Relaxed structures from a DFT study of a Si dangling bond (backed by two Si and one O) near the interface of HfO2 on Si(001)

They can include metastable forms and reference structures, such as a clean host or a free molecule. Learned potentials proposed many of the starting structures, and made any amorphous part.

A reaction's end (H6Hf39O91Si104), relaxed in r2SCAN:
240
Lattice="10.8885 0 0 0 10.8885 0 -0.3885 -0.5417 31.6355" pbc="T T T"
O 1.325 9.317 0.159
O 1.198 4.125 0.267
Si 7.644 8.357 0.366
Si 0.16 10.45 0.401
Si 5.37 10.697 0.423
Si 2.409 3.043 0.524
Si 7.452 3.149 0.723
Si 5.83 4.942 0.723
Si 10.873 5.161 0.651
Si 2.397 8.189 0.669
Si 1.244 1.281 1.664
Si 9.331 9.439 1.685
Si 6.551 1.306 1.837
Si 9.312 3.987 1.915
Si 3.981 4.062 1.917
Si 6.708 6.764 1.881
Si 3.939 9.467 1.857
Si 1.154 6.713 1.958
Si 10.734 2.562 3.13
Si 8.022 10.829 3.099
Si 2.561 -0.023 3.156
Si 5.29 8.088 3.208
Si 10.637 8.113 3.187
Si 5.226 2.619 3.272
Si 2.595 5.401 3.256
Si 8.06 5.435 3.28
Si 9.368 1.258 4.523
Si 1.201 3.972 4.512
Si 1.168 9.482 4.5
Si 6.675 9.471 4.511
Si 3.885 1.27 4.611
Si 6.638 4.023 4.556
Si 3.924 6.762 4.6
Si 9.396 6.76 4.639
Si 5.3 -0.09 5.9
Si 10.71 -0.082 5.904
Si 2.534 2.648 5.933
Si 8.015 2.641 5.882
Si 5.277 5.372 5.93
Si 10.769 5.351 5.909
Si 2.529 8.123 5.895
Si 7.997 8.121 5.927
Si 9.381 3.997 7.242
Si 1.174 1.281 7.268
Si 6.654 1.281 7.263
Si 3.912 4.007 7.288
Si 1.218 6.725 7.28
Si 6.644 6.742 7.268
Si 3.921 9.448 7.25
Si 9.364 9.456 7.292
Si 2.559 -0.079 8.592
Si 5.287 2.635 8.626
Si 10.721 2.648 8.626
Si 8.022 5.365 8.584
Si 5.267 8.083 8.62
Si 10.724 8.077 8.631
Si 8.002 -0.075 8.651
Si 2.569 5.37 8.661
Si 3.899 1.266 9.969
Si 9.374 1.297 9.995
Si 1.19 3.994 10.006
Si 6.674 4.015 9.951
Si 3.952 6.72 10.013
Si 9.362 6.699 9.977
Si 1.224 9.444 9.962
Si 6.614 9.439 9.993
Si -0.122 -0.07 11.313
Si 5.237 -0.085 11.346
Si 8.022 2.681 11.336
Si 5.327 5.335 11.345
Si 7.96 8.025 11.319
Si 2.579 8.095 11.337
Si 2.557 2.616 11.351
Si 10.719 5.359 11.362
Si 6.596 1.343 12.627
Si 9.366 9.418 12.556
Si 3.963 3.957 12.678
Si 1.243 6.71 12.676
Si 1.21 1.266 12.751
Si 9.367 4.014 12.761
Si 6.649 6.666 12.769
Si 3.901 9.439 12.752
Si 7.982 -0.077 13.806
Si -0.172 8.095 13.932
Si 2.638 5.328 14.008
Si 5.28 2.628 14.119
Si -0.122 2.669 14.106
Si 5.243 8.027 14.084
Si 2.562 -0.08 14.156
Si 8.014 5.324 14.194
Si 9.257 1.246 15.225
Si 6.695 9.471 15.198
Si 1.323 4.011 15.445
Si 9.513 6.717 15.396
Si 1.138 9.387 15.4
Si 3.891 6.676 15.499
Si 3.967 1.237 15.552
Si 6.578 3.992 15.592
Si 8.2 8.284 16.491
Si 10.37 10.594 16.54
Si 2.017 7.584 16.595
Si 5.55 -0.089 16.742
Si 7.692 2.193 16.699
Si 0.417 5.802 16.657
Si 2.898 2.898 16.863
Si 5.031 5.233 17.021
O 9.222 9.49 17.194
O 6.664 1.021 17.279
O 3.987 4.005 17.461
O 7.248 7.502 17.526
H 7.737 4.372 17.811
H 8.46 2.651 17.882
O 10.627 0.468 17.979
H 2.275 7.971 18.001
O 5.016 9.853 17.989
H 7.87 5.93 18.079
O 0.204 5.297 18.166
O 2.393 2.289 18.293
O 5.462 5.918 18.425
O 8.037 5.029 18.46
Hf 5.973 8.003 19.075
Hf 9.214 10.362 19.272
Hf 0.988 1.439 19.484
O 7.682 9.139 19.467
O 3.889 7.911 19.62
O 1.686 10.338 19.571
O 10.543 2.856 19.772
Hf 3.673 10.009 19.751
O 8.098 1.023 19.904
O 5.97 3.076 19.942
Hf 10.209 4.937 19.912
O 9.251 6.617 19.897
O 4.404 1.033 20.022
Hf 3.958 3.159 20.248
O 10.156 8.969 20.261
O 2.489 4.556 20.491
Hf 6.796 4.867 20.483
O 6.747 6.977 20.564
O 5.468 9.641 20.69
O 10.492 0.485 20.807
O 8.594 3.969 20.803
Hf 6.317 0.767 20.866
O 2.109 1.988 21.083
O 4.808 5.058 21.074
Hf 3.308 6.614 21.141
Hf 8.538 7.922 21.137
Hf 9.207 2.12 21.403
Hf 0.847 9.633 21.487
O 0.374 5.287 21.572
O 1.503 7.685 21.591
O 2.952 10.086 21.682
O 7.504 10.133 21.974
O 7.275 2.028 22.19
O 4.061 2.9 22.276
Hf 1.666 3.829 22.314
O 4.508 7.6 22.295
O 6.867 4.953 22.539
O 9.104 6.372 22.475
O -0.203 2.857 22.59
O 5.234 0.494 22.717
Hf 3.205 0.899 22.771
O 10.087 8.752 22.757
Hf 5.647 9.127 22.831
O 3.016 5.465 22.951
Hf 0.136 6.776 23.002
O 7.378 8.043 23.2
O 1.02 -0.253 23.308
Hf 4.998 4.568 23.268
O 9.198 0.831 23.425
O 2.037 2.269 23.709
Hf 8.576 9.816 23.724
Hf 7.81 6.064 24.023
Hf 0.192 1.502 24.113
Hf 6.76 1.532 24.104
O 0.849 5.072 24.084
O 1.61 7.767 24.351
O 3.284 -0.228 24.513
O 5.978 3.29 24.459
O 5.701 6.04 24.542
O 6.653 10.4 24.54
O 4.918 8.618 24.776
O 9.936 6.705 24.86
Hf 2.59 6.033 24.972
O 3.642 4.283 25.112
O 8.522 4.483 25.228
Hf 1.645 9.611 25.287
O 5.087 1.382 25.606
O 0.229 2.895 25.555
O 8.89 9.672 25.699
O 0.725 0.438 25.827
O 7.985 1.567 25.772
Hf 10.495 4.843 25.782
O 7.63 7.132 25.826
Hf 4.774 10.321 25.922
Hf 5.651 7.29 26.13
Hf 4.366 3.038 26.431
O 3.634 6.867 26.513
O 1.387 5.696 26.569
Hf 9.398 7.811 26.576
Hf 7.774 3.333 26.845
O 0.342 8.739 26.757
O 3.043 9.52 26.81
O 5.92 4.243 26.914
O 6.207 9.227 27.072
Hf 7.996 -0.091 27.303
Hf 0.462 1.865 27.377
O 2.487 2.739 27.36
O 9.752 3.422 27.366
O 9.864 6.034 27.525
O 9.8 0.537 27.88
O 4.48 0.359 27.956
O 7.071 1.738 28.015
Hf 2.312 6.703 28.143
O 6.109 6.765 28.125
O 8.873 8.942 28.213
O 1.419 0.255 28.57
O 3.656 5.325 28.707
Hf -0.083 9.757 28.691
O 4.72 2.987 28.768
O 7.809 4.355 28.759
Hf 3.111 9.961 28.824
Hf 5.845 4.923 28.897
Hf 10.063 4.66 29.029
O 1.631 8.498 29.023
O 0.508 3.013 29.107
O 6.929 -0.403 29.196
Hf 2.486 3.654 29.172
O 1.175 5.403 29.201
Hf 6.363 8.517 29.187
Hf 5.626 1.201 29.29
O 4.379 8.479 29.259
O 7.491 7.347 30.471
O 10.2 10.231 30.529
O 4.434 -0.016 30.664
O 2.776 2.416 30.723
O 5.344 4.856 30.813
H 7.272 2.272 30.878
O 9.757 5.112 30.936
H 2.654 6.972 31.144
O 6.101 9.009 31.568

A reaction's end (H6Hf39O91Si104), relaxed in r2SCAN:
240
Lattice="10.8885 0 0 0 10.8885 0 -0.3885 -0.5417 31.6355" pbc="T T T"
O 1.324 9.364 0.153
O 1.181 4.155 0.267
Si 7.632 8.385 0.39
Si 0.15 10.491 0.392
Si 5.349 10.704 0.424
Si 2.397 3.084 0.541
Si 10.861 5.201 0.642
Si 7.432 3.191 0.727
Si 5.815 4.986 0.72
Si 2.381 8.229 0.684
Si 1.219 1.329 1.669
Si 9.314 9.495 1.688
Si 6.517 1.349 1.827
Si 9.289 4.044 1.913
Si 3.958 4.127 1.922
Si 6.678 6.808 1.895
Si 3.912 9.513 1.877
Si 1.123 6.763 1.961
Si 7.998 0.002 3.099
Si 10.711 2.623 3.133
Si 2.534 0.035 3.166
Si 5.268 8.143 3.225
Si 10.612 8.171 3.191
Si 5.201 2.676 3.268
Si 2.57 5.464 3.266
Si 8.037 5.488 3.286
Si 9.334 1.331 4.529
Si 1.17 4.04 4.52
Si 1.137 9.547 4.507
Si 6.647 9.543 4.518
Si 3.854 1.342 4.614
Si 6.606 4.086 4.557
Si 3.891 6.831 4.616
Si 9.362 6.829 4.643
Si 5.271 -0.01 5.907
Si 10.679 -0.01 5.908
Si 2.505 2.722 5.94
Si 7.981 2.72 5.89
Si 5.25 5.441 5.937
Si 10.737 5.428 5.916
Si 2.497 8.199 5.908
Si 7.968 8.197 5.933
Si 1.138 1.361 7.273
Si 6.616 1.37 7.274
Si 3.877 4.088 7.298
Si 9.336 4.088 7.251
Si 1.177 6.81 7.293
Si 6.608 6.828 7.272
Si 3.883 9.537 7.258
Si 9.329 9.539 7.301
Si 2.526 0.014 8.608
Si 5.252 2.729 8.646
Si 10.676 2.734 8.619
Si 7.989 5.472 8.602
Si 5.227 8.171 8.62
Si 7.965 0.016 8.654
Si 2.531 5.457 8.667
Si 10.688 8.169 8.65
Si 3.858 1.367 9.993
Si 9.334 1.391 9.999
Si 1.134 4.086 9.995
Si 6.629 4.133 9.964
Si 3.904 6.822 10.018
Si 9.322 6.81 10.013
Si 1.185 9.544 9.98
Si 6.567 9.538 9.986
Si 10.73 0.038 11.33
Si 7.989 2.796 11.326
Si 7.912 8.163 11.338
Si 5.201 0.003 11.356
Si 2.489 2.726 11.352
Si 10.689 5.45 11.377
Si 5.276 5.458 11.364
Si 2.536 8.192 11.355
Si 6.557 1.465 12.6
Si 9.315 9.56 12.589
Si 3.868 4.091 12.668
Si 1.208 6.803 12.702
Si 1.164 1.38 12.778
Si 9.333 4.109 12.772
Si 6.589 6.82 12.782
Si 3.855 9.535 12.774
Si 7.978 0.137 13.836
Si 10.645 8.171 13.924
Si 5.171 2.72 14.036
Si 7.952 5.445 14.148
Si 2.616 5.464 14.086
Si 2.513 0.017 14.17
Si -0.153 2.785 14.157
Si 5.197 8.17 14.154
Si 6.662 9.695 15.174
Si 9.21 1.443 15.352
Si 6.44 4.118 15.421
Si 9.434 6.8 15.403
Si 1.068 9.46 15.369
Si 3.932 1.35 15.546
Si 1.286 4.138 15.513
Si 3.872 6.802 15.632
Si 8.083 8.393 16.408
Si 10.31 -0.253 16.54
Si 1.931 7.692 16.645
Si 7.598 2.573 16.721
Si 0.317 5.907 16.724
Si 5.575 0.131 16.779
Si 2.88 2.987 16.889
Si 5.081 5.253 17.058
O 9.15 9.526 17.185
O 6.603 1.355 17.304
O 6.963 7.675 17.302
O 3.999 4.053 17.539
H 7.848 4.619 17.568
H 9.135 1.799 17.875
O 8.107 3.735 17.862
O -0.177 0.305 18.033
H 2.127 8.145 18.041
O 5.05 10.015 17.986
O 0.022 5.434 18.24
O 2.371 2.308 18.292
H 8.663 1.73 18.452
O 5.751 5.742 18.476
Hf 6.007 7.95 19.048
Hf 9.289 10.149 19.321
O 7.767 8.909 19.419
Hf 1.044 1.338 19.476
O 3.94 7.851 19.552
O 1.718 10.239 19.578
Hf 3.717 9.958 19.71
O 10.589 2.748 19.786
O 8.591 6.06 19.842
Hf 10.125 4.761 19.941
O 8.103 0.782 19.958
O 4.334 1.02 19.999
O 6.005 2.934 20.073
Hf 3.966 3.123 20.23
O 10.151 8.665 20.316
Hf 6.876 4.86 20.447
O 2.504 4.514 20.498
O 5.522 9.666 20.63
O 6.546 7.048 20.73
O 10.529 0.306 20.793
Hf 6.26 0.841 20.822
O 8.552 3.708 20.769
O 4.847 5.003 21.03
O 2.107 1.93 21.089
Hf 3.367 6.563 21.122
Hf 8.399 7.782 21.178
Hf 9.243 1.931 21.437
O 0.342 5.208 21.527
Hf 0.903 9.522 21.496
O 1.553 7.579 21.576
O 2.994 10.004 21.658
O 7.635 9.834 21.91
O 7.335 1.875 22.231
O 4.073 2.839 22.258
Hf 1.681 3.769 22.296
O 4.461 7.603 22.318
O 9.156 6.299 22.424
O 6.914 4.893 22.501
O -0.186 2.769 22.581
O 5.263 0.413 22.673
Hf 3.222 0.818 22.752
Hf 5.718 9.06 22.774
O 3.061 5.4 22.927
O 10.216 8.687 22.859
Hf 0.18 6.709 22.988
Hf 5.035 4.493 23.225
O 1.114 -0.291 23.274
O 7.434 7.904 23.252
O 9.281 0.706 23.399
O 2.075 2.215 23.699
Hf 8.649 9.706 23.721
Hf 7.86 5.96 24.024
Hf 0.252 1.433 24.111
Hf 6.791 1.444 24.133
O 0.89 5 24.056
O 1.66 7.695 24.338
O 5.977 3.206 24.43
O 3.329 -0.293 24.51
O 5.754 5.949 24.523
O 6.707 10.31 24.453
O 9.962 6.613 24.84
O 4.989 8.547 24.761
Hf 2.642 5.968 24.948
O 3.678 4.213 25.089
O 8.573 4.375 25.221
Hf 1.685 9.534 25.276
O 5.155 1.288 25.616
O 0.285 2.825 25.555
O 8.896 9.577 25.713
O 0.762 0.359 25.815
O 8.03 1.481 25.77
Hf 10.545 4.767 25.773
O 7.682 7.003 25.848
Hf 4.803 10.229 25.913
Hf 5.706 7.213 26.104
Hf 4.415 2.971 26.394
O 1.436 5.636 26.545
O 3.687 6.803 26.487
Hf 9.441 7.735 26.575
O 0.382 8.664 26.74
O 3.075 9.446 26.803
Hf 7.829 3.256 26.864
O 5.968 4.158 26.903
O 6.255 9.156 27.059
Hf 8.04 -0.175 27.315
O 2.546 2.661 27.345
Hf 0.513 1.794 27.375
O 9.805 3.349 27.368
O 9.92 5.954 27.513
O 4.52 0.282 27.949
O 9.847 0.464 27.865
O 7.121 1.662 28.018
Hf 2.365 6.651 28.118
O 6.148 6.699 28.119
O 8.93 8.864 28.219
O 1.458 0.192 28.567
O 3.705 5.263 28.666
Hf -0.048 9.69 28.702
O 4.764 2.922 28.783
O 7.851 4.289 28.752
Hf 3.143 9.904 28.828
Hf 5.883 4.858 28.889
Hf 10.128 4.6 29.026
O 1.658 8.436 29.016
O 0.566 2.951 29.098
O 6.96 -0.479 29.196
Hf 2.543 3.599 29.152
O 1.234 5.346 29.182
O 4.388 8.397 29.244
Hf 6.371 8.449 29.182
Hf 5.662 1.133 29.279
O 7.495 7.35 30.506
O 10.202 10.245 30.509
O 4.418 -0.059 30.634
O 2.79 2.429 30.756
O 5.361 4.876 30.798
H 7.254 2.313 30.881
O 9.778 5.133 30.902
H 2.652 7.004 31.172
O 6.078 9.014 31.585

A reaction's end (H6Hf39O91Si104), relaxed in r2SCAN:
240
Lattice="10.8885 0 0 0 10.8885 0 -0.3885 -0.5417 31.6355" pbc="T T T"
O 1.343 9.331 0.158
O 1.209 4.135 0.268
Si 7.652 8.365 0.371
Si 0.173 10.46 0.403
Si 5.38 10.706 0.43
Si 2.418 3.051 0.529
Si 7.464 3.159 0.727
Si 5.841 4.951 0.723
Si -0.006 5.169 0.652
Si 2.41 8.201 0.674
Si 1.254 1.292 1.672
Si 9.343 9.449 1.688
Si 6.563 1.317 1.843
Si 9.323 3.998 1.921
Si 3.992 4.073 1.921
Si 6.717 6.772 1.886
Si 3.95 9.478 1.867
Si 1.164 6.725 1.96
Si 8.036 -0.047 3.105
Si 10.747 2.576 3.139
Si 2.572 -0.01 3.165
Si 5.303 8.099 3.217
Si 10.649 8.125 3.193
Si 5.239 2.631 3.278
Si 2.607 5.414 3.262
Si 8.072 5.447 3.287
Si 9.38 1.271 4.534
Si 1.214 3.987 4.522
Si 1.18 9.495 4.509
Si 6.689 9.484 4.519
Si 3.898 1.284 4.619
Si 6.651 4.036 4.565
Si 3.937 6.774 4.611
Si 9.408 6.774 4.646
Si 5.314 -0.076 5.909
Si 10.725 -0.069 5.916
Si 2.549 2.663 5.943
Si 8.029 2.655 5.893
Si 5.293 5.385 5.943
Si 10.783 5.368 5.92
Si 2.543 8.138 5.905
Si 8.012 8.136 5.936
Si 1.189 1.297 7.28
Si 6.667 1.294 7.275
Si 3.928 4.021 7.302
Si 9.394 4.014 7.254
Si 1.233 6.742 7.293
Si 6.661 6.758 7.281
Si 3.935 9.464 7.262
Si 9.379 9.47 7.305
Si 2.576 -0.06 8.607
Si 5.303 2.648 8.644
Si 10.737 2.668 8.637
Si 8.04 5.384 8.601
Si 5.281 8.098 8.631
Si 10.741 8.094 8.649
Si 8.017 -0.06 8.663
Si 2.587 5.388 8.674
Si 3.913 1.283 9.991
Si 9.389 1.316 10.003
Si 1.207 4.014 10.019
Si 6.687 4.035 9.967
Si 3.969 6.738 10.03
Si 9.388 6.711 10
Si 6.63 9.45 10.005
Si 1.241 9.466 9.98
Si -0.106 -0.04 11.326
Si 8.045 2.706 11.346
Si 7.978 8.037 11.332
Si 5.253 -0.077 11.36
Si 2.571 2.643 11.371
Si -0.137 5.375 11.395
Si 5.339 5.351 11.369
Si 2.594 8.112 11.353
Si 6.609 1.37 12.621
Si 9.384 9.439 12.557
Si 3.963 3.988 12.713
Si 1.276 6.733 12.715
Si 1.22 1.304 12.772
Si 9.394 4.026 12.786
Si 6.678 6.671 12.787
Si 3.915 9.446 12.773
Si 8.002 -0.044 13.79
Si -0.162 8.119 13.941
Si 5.291 2.64 14.12
Si 2.672 5.366 14.087
Si 5.265 8.023 14.098
Si 2.569 -0.051 14.156
Si -0.096 2.703 14.162
Si 8.048 5.332 14.221
Si 9.277 1.242 15.239
Si 6.707 9.502 15.159
Si 9.548 6.737 15.419
Si 1.158 9.412 15.395
Si 1.331 4.073 15.536
Si 3.972 1.259 15.553
Si 6.618 3.958 15.595
Si 3.983 6.68 15.595
Si 8.177 8.294 16.456
Si 2.092 7.651 16.601
Si 10.367 10.577 16.552
Si 5.53 -0.111 16.718
Si 7.683 2.137 16.709
Si 0.467 5.917 16.744
Si 2.93 2.927 16.886
Si 5.16 5.166 17.103
O 9.218 9.467 17.2
O 6.636 0.986 17.284
O 7.148 7.541 17.433
O 4.043 3.991 17.555
H 8.044 4.187 17.716
H 8.407 2.552 17.932
O 8.668 4.914 17.854
H 8.155 5.745 17.879
O 10.598 0.442 17.999
H 2.294 8.1 17.995
O 4.99 9.823 17.954
O 2.36 2.292 18.275
O 0.297 5.635 18.325
O 5.74 5.746 18.526
Hf 5.976 8.011 19.055
Hf 9.217 10.275 19.293
O 7.681 9.058 19.431
Hf 0.982 1.425 19.464
O 1.654 10.311 19.549
O 3.901 7.889 19.592
O 10.567 2.887 19.733
Hf 3.658 10.008 19.714
Hf 10.108 4.92 19.845
O 8.071 0.936 19.884
O 4.352 1.062 19.934
O 5.975 3.064 20.032
O 8.626 6.281 19.966
Hf 3.956 3.18 20.237
O 10.09 8.804 20.303
O 2.478 4.57 20.495
Hf 6.821 4.987 20.499
O 5.453 9.717 20.64
O 8.504 3.837 20.65
O 10.467 0.429 20.775
Hf 6.252 0.855 20.811
O 6.501 7.157 20.759
O 2.082 1.993 21.065
O 4.801 5.085 21.081
Hf 3.303 6.631 21.141
Hf 8.381 7.911 21.21
Hf 9.178 2.075 21.363
O 0.275 5.3 21.506
Hf 0.832 9.61 21.479
O 1.485 7.673 21.585
O 2.931 10.096 21.642
O 7.543 9.997 21.924
O 7.288 1.979 22.189
O 4.07 2.88 22.257
Hf 1.604 3.847 22.26
O 4.382 7.679 22.346
O 6.879 4.962 22.529
O 9.093 6.4 22.482
O -0.253 2.849 22.552
O 5.22 0.482 22.671
Hf 3.176 0.898 22.755
O 10.12 8.771 22.829
Hf 5.647 9.132 22.786
O 2.996 5.447 22.936
Hf 0.119 6.784 22.993
Hf 4.986 4.553 23.246
O 1.044 -0.223 23.268
O 7.375 8.021 23.259
O 9.194 0.808 23.418
O 2.01 2.299 23.666
Hf 8.579 9.805 23.738
O 0.823 5.072 24.05
Hf 7.805 6.049 24.049
Hf 0.184 1.509 24.088
Hf 6.759 1.527 24.101
O 1.603 7.762 24.347
O 5.98 3.289 24.433
O 3.278 -0.218 24.504
O 5.693 6.034 24.527
O 6.639 10.399 24.49
O 4.93 8.623 24.771
Hf 2.583 6.024 24.946
O 9.92 6.693 24.865
O 3.643 4.275 25.097
O 8.521 4.458 25.227
Hf 1.64 9.606 25.275
O 0.227 2.889 25.542
O 5.09 1.382 25.598
O 8.851 9.649 25.718
O 0.705 0.429 25.799
O 7.973 1.55 25.774
Hf 10.491 4.833 25.775
O 7.621 7.086 25.862
Hf 4.773 10.317 25.906
Hf 5.64 7.289 26.117
Hf 4.36 3.035 26.423
O 1.385 5.678 26.547
O 3.626 6.857 26.495
Hf 9.391 7.799 26.584
O 0.332 8.736 26.746
O 3.041 9.513 26.794
Hf 7.773 3.319 26.852
O 5.92 4.229 26.907
O 6.206 9.227 27.066
Hf 7.991 -0.102 27.318
O 2.484 2.727 27.35
Hf 0.46 1.854 27.363
O 9.753 3.408 27.362
O 9.872 6.02 27.525
O 9.802 0.525 27.876
O 4.478 0.353 27.95
O 7.076 1.732 28.026
Hf 2.304 6.685 28.124
O 6.089 6.762 28.126
O 8.875 8.929 28.228
O 1.42 0.245 28.554
O 3.652 5.314 28.692
Hf -0.083 9.748 28.691
O 4.714 2.98 28.764
O 7.808 4.351 28.754
Hf 3.11 9.95 28.808
Hf 5.839 4.918 28.891
Hf 10.064 4.645 29.028
O 1.631 8.483 29.005
O 0.509 2.995 29.101
O 6.925 -0.41 29.199
Hf 2.484 3.641 29.166
O 1.175 5.387 29.189
Hf 6.363 8.508 29.189
Hf 5.617 1.195 29.289
O 4.381 8.485 29.268
O 7.492 7.349 30.477
O 10.213 10.238 30.53
O 4.443 -0.008 30.672
O 2.78 2.417 30.726
O 5.348 4.857 30.809
H 7.284 2.28 30.884
O 9.767 5.111 30.933
H 2.668 6.983 31.15
O 6.108 9.015 31.575

A reaction's end (H6Hf39O91Si104), relaxed in r2SCAN:
240
Lattice="10.8885 0 0 0 10.8885 0 -0.3885 -0.5417 31.6355" pbc="T T T"
O 1.326 9.37 0.154
O 1.182 4.16 0.268
Si 7.634 8.391 0.392
Si 0.151 10.496 0.393
Si 5.35 10.709 0.426
Si 2.398 3.089 0.542
Si 10.863 5.206 0.643
Si 7.433 3.197 0.728
Si 5.817 4.991 0.721
Si 2.383 8.235 0.685
Si 1.221 1.335 1.67
Si 9.315 9.501 1.69
Si 6.518 1.355 1.829
Si 9.29 4.05 1.914
Si 3.959 4.133 1.923
Si 6.679 6.813 1.896
Si 3.913 9.518 1.879
Si 1.124 6.768 1.962
Si 7.999 0.007 3.101
Si 10.712 2.629 3.135
Si 2.535 0.041 3.167
Si 5.269 8.148 3.227
Si 10.613 8.177 3.193
Si 5.202 2.681 3.269
Si 2.571 5.47 3.267
Si 8.038 5.493 3.287
Si 9.335 1.337 4.53
Si 1.171 4.046 4.521
Si 6.649 9.549 4.52
Si 1.138 9.552 4.508
Si 3.855 1.347 4.616
Si 6.607 4.091 4.558
Si 3.892 6.837 4.618
Si 9.363 6.835 4.645
Si 5.272 -0.005 5.908
Si 10.68 -0.004 5.909
Si 2.506 2.728 5.942
Si 7.983 2.725 5.892
Si 5.251 5.447 5.939
Si 10.738 5.434 5.918
Si 2.498 8.205 5.91
Si 7.969 8.203 5.935
Si 1.139 1.367 7.275
Si 6.617 1.376 7.275
Si 3.878 4.094 7.3
Si 9.338 4.094 7.252
Si 1.178 6.816 7.294
Si 6.609 6.833 7.274
Si 3.884 9.543 7.26
Si 9.33 9.544 7.303
Si 2.527 0.02 8.609
Si 5.253 2.734 8.647
Si 10.677 2.739 8.621
Si 7.99 5.477 8.603
Si 5.228 8.177 8.622
Si 7.966 0.022 8.655
Si 2.532 5.463 8.668
Si 10.689 8.175 8.652
Si 3.859 1.373 9.994
Si 9.335 1.397 10
Si 1.135 4.091 9.996
Si 6.63 4.139 9.966
Si 3.905 6.827 10.019
Si 9.323 6.815 10.014
Si 1.186 9.549 9.982
Si 6.568 9.544 9.988
Si 10.731 0.044 11.331
Si 7.99 2.801 11.327
Si 7.913 8.169 11.34
Si 5.202 0.008 11.358
Si 2.49 2.731 11.353
Si 5.277 5.464 11.365
Si 10.69 5.456 11.378
Si 2.537 8.198 11.356
Si 6.559 1.47 12.602
Si 9.316 9.565 12.59
Si 3.869 4.096 12.669
Si 1.21 6.808 12.703
Si 1.164 1.385 12.779
Si 9.334 4.115 12.773
Si 6.59 6.825 12.784
Si 3.856 9.54 12.775
Si 7.979 0.142 13.838
Si 10.646 8.176 13.925
Si 5.172 2.725 14.038
Si 2.618 5.469 14.088
Si 7.954 5.451 14.149
Si 2.513 0.023 14.171
Si -0.152 2.79 14.158
Si 5.198 8.175 14.155
Si 6.663 9.7 15.175
Si 9.211 1.448 15.353
Si 6.442 4.124 15.422
Si 9.436 6.806 15.404
Si 1.069 9.465 15.371
Si 3.933 1.355 15.547
Si 1.287 4.143 15.514
Si 3.874 6.807 15.633
Si 8.084 8.398 16.409
Si 10.311 -0.248 16.542
Si 1.933 7.697 16.646
Si 7.599 2.578 16.721
Si 0.319 5.912 16.725
Si 5.576 0.136 16.78
Si 2.881 2.992 16.89
Si 5.082 5.258 17.06
O 9.151 9.532 17.187
O 6.602 1.361 17.305
O 6.964 7.679 17.304
O 4 4.058 17.54
H 7.854 4.623 17.57
H 9.133 1.801 17.877
O 8.109 3.738 17.864
O -0.176 0.31 18.034
H 2.13 8.15 18.042
O 5.051 10.021 17.987
O 0.024 5.438 18.241
O 2.373 2.312 18.294
H 8.659 1.728 18.452
O 5.752 5.748 18.478
Hf 6.009 7.954 19.05
Hf 9.291 10.153 19.323
O 7.769 8.912 19.42
Hf 1.046 1.342 19.478
O 3.941 7.855 19.554
O 1.719 10.243 19.579
Hf 3.719 9.961 19.712
O 10.59 2.752 19.788
O 8.593 6.063 19.843
Hf 10.126 4.765 19.942
O 8.104 0.786 19.961
O 4.335 1.024 20.001
O 6.006 2.938 20.076
Hf 3.968 3.127 20.232
O 10.153 8.669 20.316
Hf 6.878 4.864 20.449
O 2.505 4.518 20.5
O 5.524 9.67 20.632
O 6.548 7.052 20.732
O 10.531 0.31 20.794
Hf 6.262 0.845 20.824
O 8.553 3.712 20.771
O 4.848 5.006 21.032
O 2.109 1.934 21.091
Hf 3.369 6.567 21.124
Hf 8.401 7.785 21.18
Hf 9.245 1.935 21.439
O 0.344 5.212 21.528
Hf 0.905 9.526 21.497
O 1.554 7.583 21.577
O 2.995 10.008 21.659
O 7.637 9.837 21.912
O 7.337 1.878 22.234
O 4.074 2.843 22.259
Hf 1.682 3.772 22.297
O 4.463 7.606 22.32
O 9.158 6.302 22.425
O 6.916 4.896 22.503
O -0.184 2.773 22.583
O 5.264 0.416 22.675
Hf 3.223 0.821 22.754
Hf 5.72 9.063 22.775
O 3.063 5.404 22.929
O 10.217 8.69 22.86
Hf 0.181 6.713 22.989
Hf 5.036 4.497 23.227
O 1.116 -0.288 23.276
O 7.435 7.908 23.254
O 9.283 0.709 23.4
O 2.077 2.219 23.701
Hf 8.651 9.709 23.723
Hf 7.862 5.963 24.026
Hf 0.254 1.437 24.113
Hf 6.793 1.448 24.135
O 0.892 5.004 24.058
O 1.661 7.699 24.339
O 5.976 3.209 24.433
O 3.331 -0.289 24.511
O 5.756 5.953 24.525
O 6.71 10.313 24.455
O 9.964 6.617 24.842
O 4.992 8.55 24.762
Hf 2.644 5.972 24.949
O 3.679 4.218 25.09
O 8.575 4.378 25.223
Hf 1.687 9.537 25.278
O 5.158 1.29 25.619
O 0.288 2.829 25.556
O 8.899 9.581 25.714
O 0.764 0.362 25.817
O 8.032 1.485 25.771
Hf 10.547 4.77 25.774
O 7.684 7.006 25.849
Hf 4.804 10.232 25.915
Hf 5.708 7.216 26.106
Hf 4.419 2.975 26.394
O 1.438 5.64 26.547
O 3.689 6.807 26.488
Hf 9.443 7.738 26.576
O 0.384 8.668 26.741
O 3.077 9.45 26.805
Hf 7.832 3.26 26.866
O 5.97 4.162 26.904
O 6.257 9.159 27.06
Hf 8.042 -0.171 27.316
O 2.549 2.664 27.346
Hf 0.515 1.797 27.376
O 9.807 3.353 27.369
O 9.922 5.958 27.515
O 9.849 0.468 27.866
O 4.522 0.286 27.951
O 7.123 1.666 28.019
Hf 2.367 6.655 28.119
O 6.15 6.702 28.121
O 8.932 8.868 28.221
O 1.46 0.196 28.569
O 3.708 5.267 28.667
Hf -0.046 9.694 28.704
O 4.767 2.926 28.785
O 7.853 4.293 28.754
Hf 3.145 9.908 28.831
Hf 5.885 4.862 28.891
Hf 10.131 4.604 29.027
O 1.66 8.44 29.018
O 0.569 2.955 29.099
O 6.962 -0.475 29.198
Hf 2.546 3.603 29.153
O 1.236 5.35 29.183
O 4.39 8.4 29.246
Hf 6.373 8.453 29.183
Hf 5.664 1.137 29.281
O 7.496 7.355 30.508
O 10.203 10.25 30.511
O 4.419 -0.055 30.635
O 2.792 2.434 30.757
O 5.362 4.881 30.8
H 7.254 2.318 30.883
O 9.78 5.138 30.903
H 2.653 7.01 31.173
O 6.08 9.019 31.587
